{"compound": "orthorhombic PtAgAu14", "space_group": "Amm2", "method": "r2SCAN", "resistivity times mean free path along worst axis [×10⁻¹⁶ Ω m²]": 13.4}
{"compound": "tetragonal Ca2Cu3ZnSn4", "space_group": "P-4m2", "method": "r2SCAN", "resistivity times mean free path along worst axis [×10⁻¹⁶ Ω m²]": 25.6}
{"compound": "Na2PdH2", "space_group": "I4/mmm", "method": "r2SCAN", "resistivity times mean free path along worst axis [×10⁻¹⁶ Ω m²]": 637}
{"compound": "CaIrP", "space_group": "I41md", "method": "r2SCAN", "resistivity times mean free path along worst axis [×10⁻¹⁶ Ω m²]": 41.5}
{"compound": "rhombohedral SrCa2P", "space_group": "R-3m", "method": "r2SCAN+rVV10", "resistivity times mean free path along worst axis [×10⁻¹⁶ Ω m²]": 78.5, "spin polarisation of current [%]": -13}
{"compound": "SnBiSb", "space_group": "P3m1", "method": "r2SCAN+rVV10", "resistivity times mean free path along worst axis [×10⁻¹⁶ Ω m²]": 8.17}
{"compound": "hexagonal La2SiTe", "space_group": "P6_3/mmc", "method": "r2SCAN+rVV10", "resistivity times mean free path along worst axis [×10⁻¹⁶ Ω m²]": 548}
{"compound": "tetragonal Fe6GaGe", "space_group": "P4/mmm", "method": "r2SCAN", "resistivity times mean free path along worst axis [×10⁻¹⁶ Ω m²]": 13.6, "spin polarisation of current [%]": 62}
{"compound": "monoclinic Ba5Sn4", "space_group": "C2/m", "method": "r2SCAN", "resistivity times mean free path along worst axis [×10⁻¹⁶ Ω m²]": 293}
{"compound": "orthorhombic YGa2Al", "space_group": "Pnma", "method": "r2SCAN", "resistivity times mean free path along worst axis [×10⁻¹⁶ Ω m²]": 70.3}
{"compound": "tetragonal Ti5Fe4In", "space_group": "P4/mmm", "method": "r2SCAN", "resistivity times mean free path along worst axis [×10⁻¹⁶ Ω m²]": 24.1, "spin polarisation of current [%]": 77}
{"compound": "orthorhombic RbMgZnF6", "space_group": "Imma", "method": "r2SCAN", "resistivity times mean free path along worst axis [×10⁻¹⁶ Ω m²]": 75.7, "spin polarisation of current [%]": -100}
{"compound": "MoPdPt", "space_group": "Pmmn", "method": "r2SCAN", "resistivity times mean free path along worst axis [×10⁻¹⁶ Ω m²]": 17.2}
{"compound": "tetragonal ZrCrP", "space_group": "I4/mmm", "method": "r2SCAN", "resistivity times mean free path along worst axis [×10⁻¹⁶ Ω m²]": 19.9}
{"compound": "Hf4C2BiSe", "space_group": "P-6m2", "method": "r2SCAN", "resistivity times mean free path along worst axis [×10⁻¹⁶ Ω m²]": 62.0}
{"compound": "tetragonal YRh2Si2", "space_group": "I4/mmm", "method": "r2SCAN", "resistivity times mean free path along worst axis [×10⁻¹⁶ Ω m²]": 19.0}
{"compound": "orthorhombic Mg3InGa7", "space_group": "Cmcm", "method": "r2SCAN", "resistivity times mean free path along worst axis [×10⁻¹⁶ Ω m²]": 30.1}
{"compound": "Ir2Sn3", "space_group": "C2/c", "method": "r2SCAN", "resistivity times mean free path along worst axis [×10⁻¹⁶ Ω m²]": 37.7}
{"compound": "orthorhombic BaPt3GeSi", "space_group": "Cmcm", "method": "r2SCAN", "resistivity times mean free path along worst axis [×10⁻¹⁶ Ω m²]": 31.2}
{"compound": "Nb7Ni6 mu phase", "method": "r2SCAN", "resistivity times mean free path along worst axis [×10⁻¹⁶ Ω m²]": 16.0, "spin polarisation of current [%]": 2}
{"compound": "Hf3NiRh2Al3", "space_group": "P-62m", "method": "r2SCAN", "resistivity times mean free path along worst axis [×10⁻¹⁶ Ω m²]": 42.6}
{"compound": "Ca3Ni6Sn5", "space_group": "Immm", "method": "r2SCAN", "resistivity times mean free path along worst axis [×10⁻¹⁶ Ω m²]": 28.3}
{"compound": "trigonal Y3SbP2", "space_group": "P-3m1", "method": "r2SCAN", "resistivity times mean free path along worst axis [×10⁻¹⁶ Ω m²]": 67.4}
{"compound": "orthorhombic Zr3Ni4Ge2Si2", "space_group": "Immm", "method": "r2SCAN", "resistivity times mean free path along worst axis [×10⁻¹⁶ Ω m²]": 143}